{"compound": "ZrWAlC", "space_group": "P-6m2", "method": "PBEsol", "density ρ [g/cm3]": 8.843, "mean nearest-neighbour distance [Å]": 2.346, "a [Å]": 3.129, "c lattice constant [Å]": 13.91, "mean Zr-site bond distance (CN = 3) [Å]": 2.242}
{"compound": "MgCd2S3", "space_group": "P3m1", "method": "PBEsol", "density ρ [g/cm3]": 3.977, "mean nearest-neighbour distance [Å]": 2.484, "a [Å]": 4.086, "c lattice constant [Å]": 9.974, "mean S-site bond distance (CN = 4) [Å]": 2.500}
{"compound": "ScInN2", "space_group": "P3m1", "method": "PBEsol", "density ρ [g/cm3]": 5.314, "mean nearest-neighbour distance [Å]": 2.110, "a [Å]": 3.565, "c lattice constant [Å]": 10.66, "mean In-site bond distance (CN = 4) [Å]": 2.162}
{"compound": "half-Heusler LiZnAs", "system": "biaxially strained by -2% in the (001) plane", "method": "PBEsol", "density ρ [g/cm3]": 4.938, "mean nearest-neighbour distance [Å]": 2.525, "min. As–1NN distance [Å]": 2.525, "maximum first-shell As–neighbour separation r_max [Å]": 2.525, "lattice strain Δd/d0 of the (001) planes [%]": 1.322, "experiment": "unstrained LiZnAs (zincblende, F-43m): density 4.58 g/cm³"}